First-principles data

At the PBEsol+D4 level, zinc-blende magnesium sulfide shows an orientationally averaged electronic relative permittivity ε_r,∞ of 4.149, a polarization-averaged long-wavelength refractive index of 2.037 and a refractive index difference n_e − n_o of 0.000. Measurements on MgS (halite type, Fm-3m) find a refractive index of 2.272 (at 589 nm). Measurements on MgS (rock-salt, Fm-3m) find an electronic permittivity of 5.11.
At the v2-sregTM level, CaCoSn (#129) shows a density of states within about 0.2 eV of the Fermi energy of 0.761 states/eV per atom, a spin polarisation of the electronic states near the Fermi level of -7.13 % and a largest local spin magnetic moment μ_spin of 1.103 μB.